H-covered Ge(110) surface, apart from the reacting sites, reaction SiH2Cl2(g) → SiHCl2* + H* (dissociative adsorption) at two bonded surface atoms (bare Ge and bare Ge), 1.36 nm² surface cell by r2SCAN+rVV10 (remark: not checked against measurements) => adsorption energy before reaction (negative if bound) -0.38 eV, reaction energy (from the separated reactants to the product) -1.74 eV
GaN (space group P6_3mc), wurtzite, [2-1-10] tension under constant 2 GPa hydrostatic tensile stress, other stress components relaxed, stress and strain relative to the hydrostatic state by DFT-r2SCAN => distance between the Ga-N neighbours that the load stretches most (at 12.5% tensile strain) 2.052 Å, distance between the Ga-N neighbours that the load stretches most (at 15% tensile strain) 2.076 Å, distance between the Ga-N neighbours that the load stretches most (at 17.5% tensile strain) 2.101 Å, distance between the Ga-N neighbours that the load stretches most (at 20% tensile strain) 2.126 Å, distance between the Ga-N neighbours that the load stretches most (at 22.5% tensile strain) 2.153 Å, distance between the Ga-N neighbours that the load stretches most (at 25% tensile strain) 2.179 Å
Ge–Ge bond oxidation in GeH2(GeH3)-GeH3 (a germanium cluster model) by HOCl in aqueous solution, concerted oxidation with 3 additional explicit waters, etchant concentration 1 mol L⁻¹ by PBE0-D3(BJ)/SMD//B3LYP-D4 (remark: this method missed its lab check; the change with temperature is unreliable; B3LYP-D4 and ωB97M-V disagree, so the saddle may be misplaced; ωB97M-V's barriers for Ge and SiGe are far above those from measured etch rates) => log10 of the Eyring rate per bond in s⁻¹ (80 °C, 1 mol/L of etchant) -6.2
zeta-Nb2O5, interstitial carbon atom (C_i) by DFT-HSE06 => distance from the C atom to its nearest neighbour, O (charge +4) 1.27 Å, distance from the C atom to its nearest neighbour, O (charge +3) 1.27 Å, distance from the C atom to its nearest neighbour, O (charge 0) 1.20 Å
clean tungsten (110) surface, reaction Hf(NMe2)4 → C8H23HfN4* + H* (by C-H scission; Hf(NMe2)4 = tetrakis(dimethylamido)hafnium) at a full inhibitor layer of benzenethiol (bound by PhSH → C6H5* + S* + ½ H2; 2.0 per nm²), 1.48 nm² supercell by rev-vdW-DF2//r2SCAN+rVV10 (remark: not checked against measurements; a product has no bond to the surface, and might desorb) => reaction energy (from the separated reactants to the adsorbed products) -0.48 eV
a-SiO2 (4.1 OH/nm²), reaction O-[C3H9Si]* + MoCl5 → O-MoCl4* + [C3H9Si]Cl at a full inhibitor layer of (dimethylamino)trimethylsilane (bound by SiMe3(NMe2) + H* → SiC3H9* + C2H7N; 2.8 per nm²), lateral cell area 1.45 nm², under 10 Pa of gas by transition-state theory on r2SCAN+rVV10 (remark: not checked against measurements; one patch of a glass that a learned potential made; the slab has a lower form; with estimated vibrations) => log10 of the net rate per site in s⁻¹, ignoring competing reactions (250 °C) -12.0, log10 of the net rate per site in s⁻¹, ignoring competing reactions (400 °C) -9.5, log10 of the net rate per site in s⁻¹, ignoring competing reactions (550 °C) -7.8
3C-SiC, silicon vacancy (V_Si), 3C polytype, charge -1, spin 3/2, about Td symmetry, nucleus: Si with 4 C at 1.88 to 1.89 Å, 4.65 Å from the atom with the most spin, mean of 12 alike by PBEsol on HSE06 geometries (remark: the isotropic part lacks core polarization) => isotropic ²⁹Si hyperfine coupling a -1.30 MHz, axial ²⁹Si hyperfine coupling b (A∥ = a + 2b) -0.33 MHz
amorphous Si3N4 with 4.3 NH2 and 4.3 NH per 100 Å² of surface, reaction NH2* + Hhfac → hfac* + NH3 (Hhfac = hexafluoroacetylacetone (enol)), 1.16 nm² supercell by r2SCAN+rVV10 (remark: not checked against measurements; its edge-sharing tetrahedra may be unusually reactive; one patch of a glass that a learned potential made; the slab has a lower form) => reaction energy (from the separated reactants to the adsorbed products) -0.80 eV, reaction energy (from the separated reactants to the separated products) -0.66 eV, desorption energy of the gaseous product 0.15 eV
zinc-blende GaP (space group F-43m), Co on Ga's site by DD-RSH-CAM (remark: may be too deep; less sure for a partly filled d or f shell; this method missed its lab check) => transition level above valence band (0/-1) 0.27 eV, transition level below conduction band (0/-1) 2.04 eV; vs experimental value: GaP (F-43m): defect level below the conduction band 0.33 eV (for Co, acceptor, one of two levels); GaP (zincblende, F-43m): defect level above the valence band 0.41 eV (for Co, acceptor)
an isolated pair of neutral H and Cd atoms, lowest electronic state found by scalar-relativistic r2SCAN => highest occupied orbital energy (0.6 Å apart) -3.33 eV, highest occupied orbital energy (0.7 Å apart) -3.41 eV, highest occupied orbital energy (0.8 Å apart) -3.52 eV, highest occupied orbital energy (0.9 Å apart) -3.66 eV, highest occupied orbital energy (1 Å apart) -3.81 eV, highest occupied orbital energy (1.1 Å apart) -3.97 eV
SiH3Cl on the bare (010) surface of orthorhombic NiSi (Pnma, b the shortest lattice parameter), coverage 0.89 per nm², reacted: split into SiH3 (on Ni and Si) and Cl (on Si), 1 Si-Cl bond opened by r2SCAN+rVV10 (remark: not checked against measurements; the thin slab distorts; the surface is metastable, as it has a lower form; other products may be lower) => reactive adsorption energy from the gas (negative if exothermic) -1.98 eV
diamond cubic Si (space group Fd-3m), Ag on Si's site next to interstitial H, charge -1, Cs symmetry, local vibrational mode: the 2nd highest of 2 by RPBE at r2SCAN's lattice => harmonic wavenumber (64-site cell, one k-point) 1185 cm-1